We ran DFT (r2SCAN) on PdSrSb in Cmcm (remark: doubtful) and found that its D(E) averaged from about 0.4 eV below to about 0.4 eV above E_F is 0.621 states/eV per atom.

When SnGe₃S₂Se₂ in R3m is calculated with PET-OMAD-S (machine-learned potential), the mean atomic volume is 22 Å³ per atom.

We ran DFT (r2SCAN) on V8Au in I4/mmm (-2% biaxial strain in the (001) plane) and found that its calculated electronic band gap is 0.0 eV.

We ran r2SCAN+D3(BJ)-ATM on LiVO3 in Cm (remark: without LO-TO splitting) and found that its highest optical phonon frequency at Γ is 1022 cm^-1.

We ran PET-OMAD-S (machine-learned potential) on CuLaSi₂ in R3̄m and found that its heat of formation is -0.5 eV per atom.

We ran DFT (r2SCAN) on CdPd₂Ti in P4/mmm and found that its heat of formation is -0.5 eV per atom.

We ran DFT-PBEsol on Ga₂AlPSb₂ in I4̄m2 and found that its heat of formation is -0.2 eV per atom.

When TiCrSi₃C₅ in P3m1 ((0001) plane strained biaxially by -0.5%) is calculated with CHGNet 0.3.0 (machine-learned potential), the lowest ω_opt(Γ) (< 0 if imaginary) is 76.43 cm^-1.

We ran SCAN on Rh₂Cu in P3̄m1 and found that its D(E) averaged from about 0.2 eV below to about 0.2 eV above E_F is 1.086 states/eV per atom and its avg. Fermi velocity v_F is 4.083 10⁵ m/s.

We ran DFT (r2SCAN) on Sc₂Ag₂S₃Se in C2 and found that its unit-cell parameter a is 13.07 angstrom, its cell parameter along the b axis is 5.863 angstrom, its c-axis lattice parameter is 5.821 angstrom, its D_calc is 3.994 g/cm^3, its mean nearest-neighbour (NN) spacing is 2.489 angstrom and its lattice parameter β (conventional cell) is 116.3 deg.

When RhIr₂Ta₃Zr₆ in Cmmm ((100) plane strained biaxially by +1.5%) is calculated with DFT-PBEsol, the mean atomic volume is 19 Å³ per atom.

We ran HISS+SOC on InPt₆Si in P4/mmm and found that its mean atomic volume is 15 Å³ per atom.

We ran DFT-PBEsol on Zn₃V in Pm3̄m and found that its D(E) averaged from about 0.2 eV below to about 0.2 eV above E_F is 0.474 states/eV per atom, its avg. Fermi velocity v_F is 3.750 10⁵ m/s, its ħω_p (directional average) is 3.978 eV and its mean ρ_0 × λ over crystal directions is 14.25 10⁻¹⁶ Ω m².

We ran DFT (r2SCAN) on Zn₂MgRb₂Se₄ in C2/m and found that its conduction-band effective mass is 0.22 m0.

In experiments on unstrained TiS2 (C6 (CdI2 type), P-3m1), the optical gap is 0.7 eV (298 K, near-stoichiometric, slightly Ti-rich). When 1T-titanium disulfide (under +1.2% shear between [11̄00] and [112̄0]) is calculated with HISS, the calculated electronic band gap is 0.9 eV.

When NbW₃C₂Si₂ in P3m1 is calculated with PET-OMat-S (machine-learned potential), the mean atomic volume is 13 Å³ per atom.